DFT results

According to transition-state theory on rev-vdW-DF2//r²SCAN+rVV10, HfCl4 adsorbed on a full inhibitor layer of butyltrihydroxysilane (bound by Si(nBu)(OH)3 + OH* → SiC4H11O3* + H2O; 4.2 per nm²) on amorphous HfO2 with 6.7 OH per nm² (1.19 nm² cell, gas at 10 Pa) (remark: not checked against measurements; one patch of a glass that a learned potential made; the reference layer relaxed to a lower form; with estimated vibrations) has a log10 of the equilibrium fractional coverage by the intact molecule, ignoring reactions (250 °C) of -9.1.
At the transition-state theory on optB88-vdW//r²SCAN+rVV10 level, triethylaluminium adsorbed on a full inhibitor layer of aniline (bound by aniline → C6H6N* + ½ H2; 5.4 per nm²), less one molecule per cell, on clean copper (111) surface (10 Pa gas pressure, 1.48 nm² cell) (remark: not checked against measurements; with estimated vibrations) shows a log10 of the equilibrium fractional coverage by the intact molecule, ignoring reactions (250 °C) of -5.7.
At the transition-state theory on rev-vdW-DF2//r²SCAN+rVV10 level, triisobutylaluminium adsorbed on a full inhibitor layer of aniline (bound by aniline → C6H6N* + ½ H2; 1.9 per nm²) on bare Ru(0001) (1.57 nm² cell, gas at 10 Pa) (remark: not checked against measurements; with estimated vibrations) shows a log10 of the equilibrium fractional coverage by the intact molecule, ignoring reactions (250 °C) of 0.0.
At the transition-state theory on optB88-vdW//r²SCAN+rVV10 level, tris(acetylacetonato)ruthenium adsorbed on clean tungsten (110) surface (10 Pa gas pressure, 1.48 nm² cell) (remark: not checked against measurements; crowded by its periodic images; the adsorbed molecule has a nearly broken bond) shows a log10 of the equilibrium fractional coverage by the intact molecule, ignoring reactions (250 °C) of 0.0.
At the transition-state theory on r²SCAN+rVV10 level, H2 adsorbed on methylated amorphous SiO2 (a model of SiOCH), with 2.8 Si-CH3 and 1.4 OH per nm², carrying the product of O-H* + Mo(MeCp)(CO)2(NO) → O-Mo(CO)2(NO)* + MeCpH (10 Pa gas pressure, 1.45 nm² cell) (remark: not checked against measurements; one patch of a glass that a learned potential made; the slab may have a lower form) shows a log10 of the equilibrium fractional coverage by the intact molecule, ignoring reactions (250 °C) of -9.6.
At the transition-state theory on rev-vdW-DF2//r²SCAN+rVV10 level, tetrakis(ethylmethylamido)hafnium adsorbed on (110)-oriented Mo with a (2×1) superstructure of O in threefold hollows (one O per two surface Mo atoms) (10 Pa gas pressure, 1.12 nm² cell) (remark: not checked against measurements; crowded by its periodic images) shows a log10 of the equilibrium fractional coverage by the intact molecule, ignoring reactions (250 °C) of 0.0.
At the transition-state theory on optB88-vdW//r²SCAN+rVV10 level, RuO4 adsorbed on a full inhibitor layer of 2,2,6,6-tetramethyl-3,5-heptanedione (enol) (bound by Hthd → C11H19O2* + ½ H2; 1.7 per nm²) on pristine TiN(100) (10 Pa gas pressure, 1.78 nm² cell) (remark: not checked against measurements; its electronic state is in doubt; with estimated vibrations) shows a log10 of the equilibrium fractional coverage by the intact molecule, ignoring reactions (250 °C) of 0.0.
According to transition-state theory on optB88-vdW//r²SCAN+rVV10, MoCl5 adsorbed on a full inhibitor layer of phenylphosphonic acid (bound by PhPO3H2 + OH* → PC6H6O3* + H2O; 3.6 per nm²) on amorphous Al2O3 with 7.2 OH per nm² (1.11 nm² cell, gas at 10 Pa) (remark: not checked against measurements; one patch of a glass that a learned potential made; the slab has a lower form; with estimated vibrations) has a log10 of the equilibrium fractional coverage by the intact molecule, ignoring reactions (400 °C) of -5.8.